Formula; Space group; System; Functional; Remark; Result
HfNbAl6; #12; -; PBEsol; -; N(E) within ~0.2 eV of E_F 0.270 states/eV per atom
WTaTe4; #187; -; LDA+SOC; -; N(E) within ~0.2 eV of E_F 0.508 states/eV per atom
Co3Ru2PtSi3; #38; -; WC; -; "N(E) within ~0.2 eV of E_F 0.988 states/eV per atom; spin polarisation in the vicinity of the Fermi level -47.95 %; maximum site-projected spin moment 1.315 Bohr magnetons"
Si2GeSn; R3m; -; RPBE; -; N(E) within ~0.2 eV of E_F 0.045 states/eV per atom
WMoP3Bi; #8; -; BLYP; -; N(E) within ~0.2 eV of E_F 0.238 states/eV per atom
InScAsI; #187; at 3 GPa; PBE; -; N(E) within ~0.2 eV of E_F 0.508 states/eV per atom
AuGaNBr; R3m; -; r²SCAN; -; N(E) within ~0.2 eV of E_F 0.317 states/eV per atom
ThGe2; I41/amd; -1.5% biaxial strain in the (001) plane; r²SCAN; -; "N(E) within ~0.2 eV of E_F 0.418 states/eV per atom; energy difference ΔE with respect to the unstrained lattice 3.635 meV atom⁻¹; half-trace of the in-plane stress tensor (compression negative) -2.031 GPa"
TiNb3Ru4; #123; -3.6% biaxial strain in the (001) plane, other dimensions held; PBE; -; "N(E) within ~0.2 eV of E_F 1.072 states/eV per atom; energy difference ΔE with respect to the unstrained lattice 70.58 meV atom⁻¹; half-trace of the in-plane stress tensor (compression negative) -20.73 GPa"
Ba2HfNbO6; P4/mmm; at 8 GPa; PW91; -; N(E) within ~0.2 eV of E_F 0.216 states/eV per atom
SnGeO2S2; #65; at 8 GPa; PBE; doubtful; N(E) within ~0.2 eV of E_F 0.092 states/eV per atom
SiNiGe; #194; -; LDA; -; N(E) within ~0.2 eV of E_F 0.748 states/eV per atom
NbSe2; -; sheet, -0.75% biaxial strain in its plane; GFN1-xTB (tight binding); -; "N(E) within ~0.2 eV of E_F 1.617 states/eV per atom; energy difference ΔE with respect to the unstrained lattice 0.582 meV atom⁻¹; mean in-plane 2D stress (positive = tensile) -0.343 N/m"
Mn3AuZn2; P-3m1; -; LDA; -; "N(E) within ~0.2 eV of E_F 0.952 states/eV per atom; spin polarisation in the vicinity of the Fermi level -48.05 %; maximum site-projected spin moment 3.197 Bohr magnetons"
MoCoAl2; P4/mmm; -; PBE; doubtful: the average over energy may be far from the value at the Fermi level itself, and can even change the other way; N(E) within ~0.2 eV of E_F 0.617 states/eV per atom
Hf2ZrTiN4; P2/m; -; r2SCAN+rVV10; -; N(E) within ~0.2 eV of E_F 0.344 states/eV per atom
HgSnF6; #123; -; LDA; -; N(E) within ~0.2 eV of E_F 0.107 states/eV per atom
KCaWNbO6; F-43m; -; PBEsol; -; N(E) within ~0.2 eV of E_F 0.233 states/eV per atom
NiAgCu2; #166; -; PBEsol; -; "N(E) within ~0.2 eV of E_F 0.539 states/eV per atom; mean Fermi speed 5.427 10⁵ m/s; spin polarisation in the vicinity of the Fermi level -12.24 %; maximum site-projected spin moment 0.162 Bohr magnetons; ħω_p (directional average) 6.269 eV; ħω_p,ab 6.412 eV"
tantalum disilicide; #139; -; PBE; -; "N(E) within ~0.2 eV of E_F 0.284 states/eV per atom; mean Fermi speed 7.443 10⁵ m/s"
MoRu; #187; -; PBEsol; -; "N(E) within ~0.2 eV of E_F 0.896 states/eV per atom; mean Fermi speed 5.085 10⁵ m/s"
CoNiSi2; #31; -; r²SCAN; -; N(E) within ~0.2 eV of E_F 0.308 states/eV per atom
Al3GaP4; I422; at 3 GPa; PBEsol; -; N(E) within ~0.2 eV of E_F 0.374 states/eV per atom
Ge3C; #156; -; LDA; -; N(E) within ~0.2 eV of E_F 0.152 states/eV per atom